Computed values

HSE06 run on (11-20)-oriented trigonal Co3PtNi2 surface (space group P3m1, #156), 5.1 Å thick film finished: largest spin moment on one atom = 2.349 μB
PBEsol run on rhombohedral Sc4RhPd2Ag (space group R-3m, #166) (remark: without LO-TO splitting) finished: highest zone-center phonon = 249 cm⁻¹
AM05 run on Cr3Si-type triniobium aluminide, Pb at the Nb position, substitution level 1/24 finished: density of states within about 0.4 eV of the Fermi level = 1.030 states/eV per atom
PBEsol run on monoclinic Ba3Ag4In2 (space group C2/m, #12) finished: density of states within about 0.4 eV of the Fermi level = 0.673 states/eV per atom
r2SCAN+rVV10 run on Cr2B (space group I4/mcm), O substituting for B, 25% O finished: density of states within about 0.4 eV of the Fermi level = 0.819 states/eV per atom
rVV10 run on In2Ga6Se7S (space group Cm) finished: lowest optical phonon at the zone centre (negative if imaginary) = 40.04 cm⁻¹
PBEsol run on cubic ScV3Ir12 (space group Im-3m, #229) finished: formation energy = -0.53 eV per atom
r2SCAN run on orthorhombic ZrTaN3 (space group Pnma, #62), Ru at the Ta position, substitution level 1/8 finished: substitution energy = 5.40 eV
r2SCAN run on TiFeCuAl (space group F-43m), neutral Cu-on-Ti antisite, 32-atom cell finished: density of states within about 0.4 eV of the Fermi level = 0.501 states/eV per atom, spin polarisation near the Fermi level = -1.50 %, net spin moment of the cell = 11.46 μB, largest spin moment on one atom = 2.086 μB
MACE-MPA-0 (machine-learned potential) run on tetragonal ordered In0.6Ga0.4N (space group I-4m2, #119), Ge at the Ga position, substitution level 1/10 finished: substitution energy = 0.78 eV
PET-MAD-S 1.6 (machine-learned potential) run on hexagonal ZrNb3N4 (space group P-6m2, #187), P at the N position (next to 6 Nb), substitution level 1/16 finished: substitution energy = 3.30 eV
PBEsol run on wurtzite magnesium telluride (space group P63mc, #186) finished: calculated widest gap near the Fermi level = 2.384 eV, calculated gap between filled and empty levels = 2.384 eV; vs experiment: band gap 3.49 eV (β, wurtzite, direct)
HSEsol run on (010)-oriented orthorhombic ordered AgCl0.5Br0.5 surface (space group Fmm2, #42), 11.8 Å thick film finished: ionization energy = 7.02 eV
r2SCAN+SOC run on monoclinic Sc4As2SeS (space group P2/m, #10), Br at the S position, substitution level 1/4 finished: density of states within about 0.4 eV of the Fermi level = 0.430 states/eV per atom
r2SCAN run on trigonal Ni2ZnAl2 (space group P-3m1, #164), neutral Al monovacancy, supercell size: 30 atoms finished: density of states within about 0.4 eV of the Fermi level = 0.451 states/eV per atom
DD-r2SCANH run on tetragonal strontium thiogallate (space group I422, #97) finished: calculated band gap = 4.42 eV; vs experiment: SrGa2S4 (orthorhombic, Fddd): band gap 4.4 eV
HSEsol+SOC run on (110)-oriented orthorhombic BaIrIn2 surface (space group Cmcm, #63), 4.1 Å thick film (remark: doubtful: it includes the strain energy of another functional's geometry) finished: surface energy = 0.86 J/m²
PBEsol run on monoclinic Ba3Al2Bi4 (space group C2/m, #12) finished: formation energy = -0.60 eV per atom
r2SCAN run on (110)-oriented tetragonal RuIr surface (space group I41/amd, #141), 6.7 Å thick film finished: surface energy = 3.14 J/m²
optPBE-vdW run on (11-20)-oriented rhombohedral Mg2LaZn2Sn2 surface (space group R-3m, #166), 11.7 Å thick film finished: work function = 3.85 eV
PBEsol+DMFT run on monoclinic Ag2Cr2SiS6 (space group C2/m, #12), Br at the S position (3-fold site), substitution level 1/18 (remark: not the ground state) finished: largest lasting moment of a d shell in the paramagnet = 3.456 μB, largest instantaneous moment of a d shell = 3.634 μB
PBEsol run on (11-20)-oriented rhombohedral InGa2B2Sb5 surface (space group R3m, #160), 4.1 Å thick film finished: calculated smallest direct gap = 1.144 eV
MACE-MPA-0 (machine-learned potential) run on (010)-oriented monoclinic Pb3S2Se surface (space group P21/m, #11), 9.0 Å thick film finished: surface energy = 0.22 J/m²
HSE06 run on FrLiPo (space group P4/nmm), (100) surface, 10.3 Å film finished: ionization energy = 3.98 eV